DFT results

In-Zn-O in the amorphous phase (In:Zn at. ratio 1:2), Zn atom (bonded to 5 O; 2.42 Å from the defect) at interstitial H (charge -1; as a hydroxyl; nearest metals Zn at 2.4 Å, Zn at 2.4 Å, Zn at 2.4 Å, Zn at 2.4 Å and In at 2.5 Å) / r2SCAN (remark: such values missed their lab check; a learned potential made the glass; it may ionize in a larger cell; metals trap two of the electrons, and in HSE06 such forms are almost never as stable as charge +1) / quadrupole coupling C_Q of ⁶⁷Zn -11.1 MHz / field-gradient asymmetry η 0.69
amorphous oxide with a metal composition of In:Ga:Zn = 3:1:2, Zn atom (bonded to 4 O and 1 H; to 4 O without the defect; 1.79 Å from the defect) at interstitial H (charge -1; as H on metal; nearest metals Zn at 1.6 Å, Zn at 1.8 Å, Zn at 3.0 Å, Zn at 3.6 Å and Ga at 3.7 Å) / LAK on r2SCAN geometries (remark: such values missed their lab check; a learned potential made the glass; usually not the lowest form at this charge; includes a lasting rearrangement of the glass) / quadrupole coupling C_Q of ⁶⁷Zn -23.9 MHz